Computed values

crystal; space group; method; result
Nb6Zr3Ge2C7; P-3m1, No. 164; PBEsol, Reuss's bound at 300 K; Reuss bulk modulus at 300 K by PBEsol 228.4 GPa
NbCl4; C2/m, No. 12; r2SCAN+rVV10; magnetic moment 0.00 μB per atom
Gd3B2N4; Immm, No. 71; DFT-r2SCAN; "shear modulus 101.9 GPa; Young's modulus 254 GPa"
MgSb2I2; R-3m; r2SCAN+rVV10; volume 35.5 Å³ per atom
GaLuC; Cmcm, No. 63; DFT-r2SCAN; "lowest plasma frequency of any direction 1.95 eV; highest plasma frequency of any direction 3.70 eV; root-mean-square Fermi velocity 6.17 10⁵ m/s; resistivity times mean free path 41.9 10⁻¹⁶ Ω m²; resistivity times mean free path, along the best axis 26.2 10⁻¹⁶ Ω m²; resistivity times mean free path, along the worst axis 67.9 10⁻¹⁶ Ω m²"
BeLiBr3; C2221, No. 20; r2SCAN+rVV10; formation energy -1.36 eV per atom
pyrite PtP2; -; DFT-r2SCAN; "electronic permittivity 17.25; lowest optical vibration at Γ 129 cm⁻¹; highest vibration at Γ, with the longitudinal shift 508 cm⁻¹; polar coupling factor 1/ε∞ − 1/ε0 0.0079"
CrLi3F6; Fm-3m, No. 225; r2SCAN+U; density 2.82 g/cm³
IrPS; Pca21, No. 29; a calculation of effective masses (r2SCAN on HSE06's structure, without spin-orbit coupling); "hole mass in the lightest direction 0.60 mₑ; hole mass in the heaviest direction 0.97 mₑ; holes' distance to the next band at their edge 0.19 eV; electrons' least distance to the next band, among the states near their edge 0.98 eV; holes' least distance to the next band, among the states near their edge 0.00 eV; distance from the electrons' edge to the other spin's 0.00 eV"
K4OBr2; I4/mmm, No. 139; PET-MAD, Reuss's bound at 300 K, on a structure that the potential relaxed and DFT didn't; Reuss bulk modulus at 300 K by a learned potential 14.5 GPa
Cd2Mg2Ca; P4/mbm, No. 127; DFT-r2SCAN; magnetic moment 0.00 μB per atom
PbCaBr4; P21/c, No. 14; rev-vdW-DF2; magnetic moment 0.00 μB per atom
Ga8ZnPt6Ge3; P-4m2, No. 115; DFT-r2SCAN; "density 10.58 g/cm³; energy above competing phases 10 meV/atom; cohesive energy 4.42 eV/atom; states at Fermi level 0.40 per eV per atom"
Na2Mg(PO4)F; Pbcn; DFT-HSE06; calculated least direct gap 6.78 eV
TlNi3KS2; R-3m, No. 166; DFT-r2SCAN; "density 5.39 g/cm³; energy above competing phases 62 meV/atom; cohesive energy 3.76 eV/atom; states at Fermi level 0.32 per eV per atom"
6R-PbI2; -; r2SCAN+rVV10; "lowest optical vibration at Γ 60 cm⁻¹; highest vibration at Γ, with the longitudinal shift 125 cm⁻¹; least principal static permittivity 5.52"